Within DFT-LDA, the point defect v<sub>Pd</sub><sup>0</sup> in Ba<sub>2</sub>Pd<sub>3</sub>In (space group R-3m) (24 atoms per supercell) is found to have a density of states N(E) averaged over approximately E<sub>F</sub> ± 0.4 eV of 0.580 states/eV per atom.

Mn substituting for Fe in rhombohedral BiFeO3 (space group R3c) (1 in 6) was studied in GGA-PBEsol, where its theoretical energy gap between occupied and unoccupied states equals 0.036 eV.

A two-dimensional crystal of chromium selenide bromide (space group Pmmn) (thickness of 2 layers) was studied in rVV10, where its electron affinity (EA) equals 5.7 eV.

FeNiTe (space group P-3m1) was studied in r2SCAN+rVV10, where its density of states N(E) averaged over approximately E<sub>F</sub> ± 0.2 eV equals 0.575 states/eV per atom, its degree of spin polarisation around E<sub>F</sub> equals -3.03 %, its arithmetic mean of the Voigt and Reuss shear moduli equals 26.63 GPa, its VRH Young's modulus equals 68.48 GPa, its elastic constant C<sub>11</sub> equals 157.3 GPa and its elastic constant C<sub>12</sub> equals 73.57 GPa.

Within r2SCAN+rVV10, Co substituting for Ni (site 3 of 3) in Mn2Ni5Ge (space group Pbam) (1 in 20) is found to have a density of states N(E) averaged over approximately E<sub>F</sub> ± 0.4 eV of 0.426 states/eV per atom, a degree of spin polarisation around E<sub>F</sub> of -12.05 %, a total spin magnetic moment of the cell of 41.88 μB and a maximum atom-resolved spin moment of 3.715 μB.

Within r2SCAN meta-GGA, the (001) surface plane of MoNiSi (space group Pnma) (10.4 Å slab) is found to have a work function Φ of 4.5 eV.

The (100) surface of Pb2SnS3 (space group Immm) (4.1 Å film) was studied in TPSS, where its VBM depth below vacuum equals 4.8 eV.

The (11-20) surface plane of Cr<sub>4</sub>ZnC<sub>2</sub>P (space group P-6m2) (4.3 Å slab) was studied in GGA-PBEsol, where its work function Φ equals 4.5 eV.